Simulation summary

compound	symmetry	system	functional	remark	E_f [eV/atom]
S5 Se1 Ta2 W1	Cm	freestanding sheet, 1 layer	r2SCAN+D3(BJ)	-	-1.0
Cd1 Cu2 S4 Si1	I-42m	-	HSE06	-	-0.7
Cd3 Hg2 S7 Zn2	R3m	-	GAM	doubtful: it includes the strain energy of another functional's geometry	-0.4
Co8 Ir5 Rh1	C2	-	HSE06	doubtful: it includes the strain energy of another functional's geometry	0.0